DFT results

| Crystal | Space group | Method | Result | observed |
|---|---|---|---|---|
| calcium titanium oxide | #194 | HSE06 | theoretical minimum direct energy gap 3.17 eV | CaTiO3 (orthorhombic perovskite, Pnma): smallest direct gap 3.5 eV (Gamma-Gamma, approximate) |
| VB3O6 | #11 | r2SCAN+U | E_form -2.50 eV atom⁻¹ | - |
| Sr5Ba2I12 | #164 | r2SCAN | average volume per atom 50.7 Å³ per atom | - |
| Cr(SO4)Cl | C2/c | r2SCAN+U | E_form -1.69 eV atom⁻¹ | - |